{"compound": "Fr2AgGaF6", "space_group": "Fm-3m", "system": "+0.75% biaxial strain in the (111) plane", "method": "hybrid DFT (HSE06)", "lowest zone-center optical phonon frequency (negative if imaginary) [cm⁻¹]": 55.47}
{"compound": "cubic ordered Al0.5Ga0.5Co", "space_group": "Fm-3m, no. 225", "method": "PET-OMat-S (machine-learned potential)", "formation enthalpy [eV atom⁻¹]": -0.4}
{"compound": "rhombohedral TaIrPtAl", "space_group": "R3m, no. 160", "method": "DFT (r2SCAN)", "remark": "doubtful: it relaxed to a cell whose proportions differ from the given one's by over 8%", "formation enthalpy [eV atom⁻¹]": -0.7}
{"compound": "tetragonal AlBN2", "space_group": "P-4m2, no. 115", "system": "+1.5% shear, axes [100] and [001]", "method": "RS-DDH", "theoretical E_gap [eV]": 4.8}
{"compound": "Sr2PdH4", "space_group": "I4/mmm", "method": "RPA@r²SCAN", "formation enthalpy [eV atom⁻¹]": -0.6}
{"compound": "Nb5Ni", "space_group": "Cmmm", "method": "hybrid DFT (HSE06)", "lowest zone-center optical phonon frequency (negative if imaginary) [cm⁻¹]": 76.78}
{"compound": "orthorhombic ordered Sn0.25Si0.75", "space_group": "Pmmn, no. 59", "system": "-2.25% equibiaxial strain in (010)", "method": "GFN1-xTB (tight binding)", "remark": "without LO-TO splitting", "highest optical phonon frequency at Γ [cm⁻¹]": 506}
{"compound": "tetragonal Rb2TeO2F4", "space_group": "I4/m, no. 87", "system": "-0.8% strain applied along the [001] axis", "method": "DFT (r2SCAN)", "static εr": 5}